With r²SCAN, we obtain for an O atom (bonded to 2 In, 1 Ga and 1 Zn; 3.64 Å from the defect) at interstitial H (charge -1; as a hydroxyl; nearest metals Zn at 2.5 Å, Zn at 2.6 Å, In at 2.6 Å, In at 2.8 Å and Ga at 2.9 Å) in amorphous InGaZnO4 (remark: such values missed their lab check; a learned potential made the glass; metals trap two of the electrons, and in HSE06 such forms are almost never as stable as charge +1; includes a lasting rearrangement of the glass) a ¹⁷O quadrupolar coupling constant C_Q of -3.18 MHz and a η_Q of 0.39.